When a neutral O vacancy in ZnAl2O4 spinel in Fd-3m (28-atom cell, from the pure elements) is calculated with MACE-MPA-0 (machine-learned potential), the E_f is 6.3 eV.
We ran GGA-PBE on ordered Hf0.5Zr0.5 in P-6m2, hexagonal and found that its electronic density of states near the Fermi level (within about 0.4 eV) is 0.940 states/eV per atom.
We ran DFT-LDA on ordered W0.25Mo0.75SeS0.5Te0.5 in Pm, monoclinic (remark: doubtful: it includes the strain energy of another functional's geometry) and found that its ΔH_mix relative to WMo3Se6Te2 (Pm) and WMo3S6Te2 (Pm) is -0.587 meV per atom.
When the (11-20) surface of B2NP in R3m (8.7 Å film) is calculated with MACE-MPA-0 (machine-learned potential), the surface energy γ is 0.6 J/m^2.
We ran GGA-PBE on ordered W0.5Mo0.5N (11-20) in P6_3/mmc, hexagonal (film thickness 7.0 Å) (remark: doubtful: it includes the strain energy of another functional's geometry) and found that its surface energy γ is 2.4 J/m^2.
We ran MACE-MPA-0 (machine-learned potential) on ordered Zn0.5Cd0.5Sc2O4 in R3m, rhombohedral and found that its elastic stiffness coefficient c44 is 31.00 GPa, its highest Γ-point phonon frequency of the simulation cell is 609.1 1/cm, its Poisson's ratio (Voigt–Reuss–Hill average) is 0.310, its longitudinal sound velocity v_l (polycrystalline) is 6.424 km s⁻¹, its aggregate shear-wave velocity V_S is 3.370 km s⁻¹ and its θ_D from the mean sound velocity is 475.6 K.
We ran DFT-LDA on a sheet of rhombohedral Sb2Se3 in R-3m (1 layer) and found that its electron affinity χ is 4.9 eV. In the lab, Sb2Se3 (Pnma) shows an electron affinity of 4.15 eV.
When VReSi4 (100) in C2/m, monoclinic (film thickness 7.7 Å) is calculated with GGA-PBE, the surface energy γ is 2.3 J/m^2.
We ran HSE06@PBE on a sheet of Si3H (with F for the outermost H) and found that its ionization energy is 6.6 eV.
When the (010) surface of GeSi2N4 in P21/m (7.4 Å film) is calculated with GGA-PBEsol, the surface energy γ is 2.6 J/m^2.
We ran PET-OMat-S (machine-learned potential) on a neutral Cu vacancy in fluorite-type Al2Cu in Fm-3m (24-atom cell, Al-rich) and found that its E_f is 1.0 eV.
We ran rigid-ion Morse (force field) on Sc4ZrTi2O12 in R-3, rhombohedral and found that its elastic stiffness coefficient c44 is 128.1 GPa, its highest Γ-point phonon frequency of the simulation cell is 830.1 1/cm and its ΔH_mix relative to Sc4Ti3O12 (R-3) and Sc4Zr3O12 (R-3) is -7.772 meV per atom.
When AgPtGa8 in C222 is calculated with PET-OMat-S (machine-learned potential), the enthalpy of formation is -0.1 eV per atom.
When GaAlTeO6 in P-42_1m, tetragonal is calculated with r²SCAN, the incompressibility is 221 GPa.
We ran PET-OMat-S (machine-learned potential) on ordered Si0.5Sn0.5 in P-6m2, hexagonal and found that its average volume per atom is 28 Å^3/atom.
When Ta2NbC3 in P-3m1, trigonal is calculated with PET-OMAD-S (machine-learned potential), the Hill-averaged shear modulus G_H is 148.2 GPa, the VRH-averaged elastic modulus E is 380.7 GPa, the elastic stiffness coefficient c11 is 484.9 GPa, the elastic stiffness coefficient c12 is 178.4 GPa, the elastic stiffness coefficient c13 is 224.5 GPa and the elastic stiffness coefficient c33 is 431.7 GPa.